formula; space group; system; theory; remark; result; observed
orthorhombic W2CuPt; Pmm2; lattice parameters set to W2IrPt values; LDA; -; "density of states within about 0.2 eV of the Fermi level 0.554 states/eV per atom; mean Fermi velocity 3.949 10⁵ m/s"; -
orthorhombic MgZnO2; Pmn21; -1% strain applied along the [010] axis; PBE; without LO-TO splitting; highest zone-center phonon 533 cm⁻¹; -
hexagonal NaLiS2; P63/mmc; -; LDA; -; computed smallest direct gap 0.773 eV; -
rhombohedral Al3Pt2; R-3m; -; LDA; -; density of states within about 0.2 eV of the Fermi level 0.462 states/eV per atom; -
orthorhombic ZnSn; Pbca; -; PBEsol; -; density of states within about 0.4 eV of the Fermi level 0.327 states/eV per atom; -
tetragonal TiZrCN; P4/mmm; +3% strain applied along the [100] axis; PBEsol; -; lowest optical phonon at the zone centre (negative if imaginary) 220.2 cm⁻¹; -
monoclinic CaZnCl4; P2/m; -; GW (G₀W₀@PBE); -; computed smallest direct gap 6.162 eV; -
rhombohedral gallium(III) selenide; R-3c; -; PBEsol; -; formation energy -0.42 eV per atom; Ga2Se3 (cubic, F-43m): formation enthalpy -408.8 kJ/mol (298 K)
orthorhombic TaNbP2; Imm2; -; PET-OMat-S+D3(BJ) (machine-learned potential); -; volume 15.5 Å³ per atom; -
tetragonal Cs2ClBr; P4mm; (001) biaxial strain, ε = -1.5%; PBE; -; "lattice constant a 4.229 Å; lattice constant c 25.96 Å; density 4.091 g/cm³; mean distance to the nearest neighbour 3.676 Å; shortest distance from Br to its first shell of neighbours 3.730 Å; longest distance from Br to its first shell of neighbours 3.735 Å"; -
InAl6PAs6; Imm2; on the lattice of GaAl6PAs6; PBE; -; hole mass (harmonic mean over directions) 0.269 m_e; -
monoclinic Cs2Cr6O13; C2/m; -; r²SCAN; -; largest spin moment on one atom 2.440 μB; -